Simulation summary

Task: estimate the HSE06 result for Tl2PbMo2O8 (space group R-3m, No. 166).
Answer: theoretical direct gap Eg,dir 4.346 eV